formula & case & method & remark & spin-up minus spin-down s-electron count in the atomic PAW sphere [electrons] & p component of the local spin magnetization in the PAW sphere [electrons] & d contribution to the atomic spin moment inside the PAW sphere [electrons] \\
\hline
amorphous Ga-Zn oxide (Ga:Zn = 1:5) & Ga atom (neighbours O at 1.83, 1.89 and 1.89 Å; nearest metal Zn at 2.73 Å; 1.82 Å from the defect) with the most spin in its sphere at an O vacancy holding one H (charge 0; as H on metal; the missing O was bonded to 2 Ga and 1 Zn; nearest metals Ga at 1.8 Å, Ga at 1.8 Å, Zn at 1.9 Å, Zn at 3.3 Å and Zn at 3.4 Å) & DFT-r2SCAN & a learned potential made the glass; it may ionize in a larger cell; this form is never the stable one in HSE06 & 0.148 & 0.128 & 0.000 \\
amorphous indium gallium zinc oxide with an atomic ratio of In:Ga:Zn = 2:1:2 & In atom (neighbours O at 2.16, 2.22, 2.27 and 2.30 Å; nearest metal In at 3.10 Å; 3.08 Å from the defect) with the most spin in its sphere at an O vacancy holding one H (charge 0; as H on metal; the missing O was bonded to 1 In and 3 Zn; nearest metals Zn at 1.8 Å, Zn at 2.3 Å, Zn at 2.3 Å, In at 3.1 Å and Zn at 3.6 Å) & HSE06 on r²SCAN geometries & a learned potential made the glass; this form is never the stable one in HSE06 & 0.205 & 0.086 & 0.002 \\